SnGeSe4 in C2/m
functional: DFT (LDA)
volume: 23 Å³ per atom

TiV5 in C2/m
functional: OFR2
volume: 14 Å³ per atom